Computed values

Within GGA-PBEsol, SrCdNi6O8 (space group Pm-3) is found to have a mean density of states in a window of roughly ±0.4 eV centred on EF of 0.458 states/eV per atom and a formation energy referenced to the Pm-3n phases of CdNi3O4 and SrNi3O4 of -7.926 meV per atom.
BaNb6ZnO9 (space group I212121) (far pair) was studied in BEEF-vdW, where its mean density of states in a window of roughly ±0.4 eV centred on EF equals 0.361 states/eV per atom.
CdHgZn2Te4 (space group P-4m2) was studied in HSE, where its theoretical largest energy gap near the Fermi level equals 1.273 eV and its theoretical energy separation between the highest filled and lowest empty states equals 1.273 eV.
Within GGA-PBEsol, CrGeO4 (space group I4_1md) (remark: without LO-TO splitting) is found to have a maximum zone-center phonon frequency (no LO-TO splitting) of 773 cm⁻¹.
Li2EuGeS4 (space group I-42m) was studied in optPBE-vdW, where its maximum local spin moment equals 6.611 Bohr magnetons.
Al_Hg (site 3 of 3) in Hg3Zn5S6Se2 (space group P3m1) (1 in 9) was studied in r²SCAN, where its cell parameter a equals 3.952 Å, its c-axis lattice parameter equals 26.59 Å, its mean distance between the dopant and its 4 nearest neighbours equals 2.362 Å and its volume change per atom equals -0.342 %.
Within GGA-PBEsol, Sn_Tl (site 1 of 2) in FrTlCl3 (space group Fm-3m) (1 in 8) (remark: doubtful) is found to have a substitutional energy of -1.05 eV.
La2YNi2B2N3(100) surface (space group I4/mmm) (5.5 Å film) was studied in vdW-DF2 (remark: doubtful), where its mean density of states in a window of roughly ±0.2 eV centred on EF equals 0.587 states/eV per atom.
Ru4Ni(010) surface (space group Immm) (5.5 Å film) was studied in r²SCAN+rVV10, where its surface formation energy equals 3.57 J/m2.
Ga substituting for Co in a sheet of CoPtSe4 (1 in 6) was studied in BLYP (remark: doubtful), where its vacuum work function equals 5.37 eV.
Within rVV10, a thin film exposing the (0001) face of RhPd (about 9 Å thick ({0001} on the underlying hexagonal axes), with Ni for the outermost Pd) (remark: doubtful) is found to have a vacuum work function of 5.14 eV.
Ba2Ag4BiAs3 (space group P-4m2) was studied in r²SCAN (remark: doubtful), where its mean density of states in a window of roughly ±0.4 eV centred on EF equals 0.271 states/eV per atom.